We ran SevenNet-0 (machine-learned potential) on MgZnO2 (C2/m) and found that its E_form is -2.04 eV atom⁻¹.
We ran HSE06 on monoclinic Si2SbTe2Se (Pm) (remark: doubtful: it includes the strain energy of another functional's geometry) and found that its E_form is 0.05 eV atom⁻¹.